Simulation summary

Hf2SnSSe5 (space group Cm), Sb_Se center (site 3 of 3), sublattice concentration 1/30 by r2SCAN+D3(BJ) -> lattice constant a 6.569 Å, lattice constant b 11.48 Å, lattice constant c 6.177 Å, mean distance from the doped site to its 3 nearest neighbours 2.583 Å, change in volume per atom 1.469 %
Ni2SiO4 (space group Fd-3m), Sn substituting for Ni, 1 in 8 by DFT (r2SCAN) -> lattice constant a 8.196 Å, mean distance from the doped site to its 6 nearest neighbours 2.301 Å, change in volume per atom 5.815 %
Al6Ge5 (space group R-3c) by DFT (r2SCAN) -> lattice constant a 11.46 Å, lattice constant c 11.66 Å
Ca2RhAgN (space group P4/mmm) by DFT (r2SCAN) -> lattice constant a 5.020 Å, lattice constant c 3.795 Å
1T-NbS2 (space group P-3m1), Ru substituting for Nb, 1 in 9 by r2SCAN+D3(BJ) -> lattice constant a 3.357 Å, lattice constant c 5.906 Å, mean distance from the doped site to its 6 nearest neighbours 2.440 Å, change in volume per atom -0.429 %
LaIr2Al3 (space group Cmcm) by DFT (r2SCAN) -> lattice constant a 10.01 Å, lattice constant b 7.902 Å, lattice constant c 5.603 Å
hafnium digermanide (HfGe2) (space group C2/c) by DFT (r2SCAN) -> lattice constant a 3.786 Å, lattice constant b 15.04 Å, lattice constant c 3.747 Å
Nb-Mo-Al compound Nb12MoAl3 (space group Pmmm), Ga_Al center (site 1 of 2), sublattice concentration 1/6 by DFT (r2SCAN) -> lattice constant a 5.171 Å, lattice constant b 5.217 Å, lattice constant c 10.34 Å, mean distance from the doped site to its 12 nearest neighbours 2.895 Å, change in volume per atom -0.155 %
La2PdCu3As4 (lanthanum palladium copper arsenide) (space group C222) by DFT (r2SCAN) (remark: doubtful: the k-mesh, or the interpolation on it, may be too coarse) -> lattice constant a 6.138 Å, lattice constant b 6.198 Å
Sc-Ag compound ScAg5 (space group P4/mmm), Cd_Ag center (next to 10 Ag), sublattice concentration 1/20 by DFT (r2SCAN) -> lattice constant a 3.451 Å, lattice constant c 9.178 Å, mean distance from the doped site to its 10 nearest neighbours 2.908 Å, change in volume per atom 0.569 %
Ta-Nb-Mn compound Ta2Nb2Mn (space group I4/mmm), Sc_Ta center, sublattice concentration 1/10 by DFT (r2SCAN) -> lattice constant a 3.174 Å, lattice constant c 16.41 Å, mean distance from the doped site to its 14 nearest neighbours 2.985 Å, change in volume per atom 0.638 %
ordered Ga0.375Al0.625As0.75Sb0.25 (space group Cm) by DFT (r2SCAN) -> lattice constant a 7.101 Å, lattice constant b 4.100 Å, lattice constant c 26.92 Å
SnSi8C (space group P1) by DFT (r2SCAN) -> lattice constant a 3.744 Å, lattice constant b 5.349 Å, lattice constant c 10.06 Å
ordered AlTa0.5Nb0.5O4 (space group C2) by DFT (r2SCAN) -> lattice constant a 6.308 Å, lattice constant b 10.10 Å, lattice constant c 4.697 Å
Ag-Cu compound Ag7Cu (space group Fm-3m) by DFT (PBEsol) -> lattice constant a 8.014 Å
Sc2InN3 (scandium indium nitride) (space group Pmmn) by hybrid DFT (HSE06) -> lattice constant a 3.220 Å, lattice constant b 4.543 Å, lattice constant c 9.601 Å, density 5.835 g/cm³, mean distance to the nearest neighbour 2.241 Å, shortest distance between two atoms 2.211 Å
Ta4MoSe10 (tantalum molybdenum selenide) (space group Cm) by r2SCAN+D3(BJ) -> lattice constant a 5.925 Å, lattice constant b 3.421 Å, lattice constant c 32.17 Å
Fe7Co (space group P-6m2) by DFT (r2SCAN) -> lattice constant a 2.433 Å, lattice constant c 15.41 Å
Ca2Mg3Y (space group P4/mmm), Cd substituting for Mg (14-fold site), 1 in 12 by DFT (r2SCAN) -> lattice constant a 3.854 Å, lattice constant c 12.04 Å, mean distance from the doped site to its 14 nearest neighbours 3.564 Å, change in volume per atom -0.917 %
Ni-In compound Ni8In (space group I4/mmm) by DFT (r2SCAN) -> lattice constant a 7.599 Å, lattice constant c 3.578 Å, density 9.394 g/cm³, mean distance to the nearest neighbour 2.427 Å, shortest distance between two atoms 2.404 Å
In4GaAs5 (space group Cm) by DFT (r2SCAN) -> lattice constant a 14.11 Å, lattice constant b 4.257 Å, lattice constant c 10.43 Å
Sc8As3PSe4 (space group R-3m) by DFT (r2SCAN) -> lattice constant a 7.692 Å, lattice constant c 19.01 Å
YNbO4 (space group P2/c), Ta substituting for Nb, 1 in 4 by DFT (r2SCAN) -> lattice constant a 5.110 Å, lattice constant b 5.436 Å, lattice constant c 5.311 Å, mean distance from the doped site to its 4 nearest neighbours 1.918 Å, change in volume per atom 0.076 %
ordered Cs0.25Rb0.25Li0.5Br (space group Amm2) by hybrid DFT (HSE06) -> lattice constant a 7.798 Å, lattice constant b 4.434 Å, lattice constant c 15.59 Å
Au-Ag-Cu compound Au5Ag2Cu (space group C2/m) by DFT (r2SCAN) -> lattice constant a 5.721 Å, lattice constant b 5.721 Å, lattice constant c 8.668 Å
red lead (Pb3O4) (space group Pbam), Pt_Pb center (site 2 of 2), sublattice concentration 1/12 by DFT (r2SCAN) -> lattice constant a 7.015 Å, lattice constant b 9.915 Å, lattice constant c 3.482 Å, mean distance from the doped site to its 6 nearest neighbours 2.363 Å, change in volume per atom 1.440 %
Mg3Zn4O7 (magnesium zinc oxide) (space group Imm2), N_O center (site 4 of 4), sublattice concentration 1/14 by DFT (r2SCAN) -> lattice constant a 3.209 Å, lattice constant b 22.62 Å, lattice constant c 4.587 Å, mean distance from the doped site to its 4 nearest neighbours 2.011 Å, change in volume per atom 0.717 %
Hf-Fe-Al compound HfFe2Al (space group Immm) by DFT (PBEsol) -> lattice constant a 4.208 Å, lattice constant b 4.209 Å, lattice constant c 5.951 Å, density 9.991 g/cm³, mean distance to the nearest neighbour 2.577 Å, mean distance from Hf to its 8 nearest neighbours 2.577 Å
Ba-Ca-Ga compound Ba3CaGa3 (space group P63/mmc) by DFT (r2SCAN) -> lattice constant a 5.784 Å, lattice constant c 16.36 Å
ordered W0.375Mo0.625 (space group Pmm2), Cr_Mo center (site 4 of 5), Cr doping level: 10% by DFT (r2SCAN) -> lattice constant a 3.138 Å, lattice constant b 4.441 Å, lattice constant c 8.895 Å, mean distance from the doped site to its 8 nearest neighbours 2.706 Å, change in volume per atom -1.551 %
LaNiCu2 (space group P63/mmc), Y substituting for La, 12.5% Y by DFT (r2SCAN) -> lattice constant a 4.138 Å, lattice constant c 9.603 Å, mean distance from the doped site to its 14 nearest neighbours 3.134 Å, change in volume per atom -1.121 %
Cr-Mn-Ni compound CrMn2Ni (space group P4/mmm) by DFT (PBEsol) (remark: doubtful) -> lattice constant a 2.890 Å, lattice constant c 5.432 Å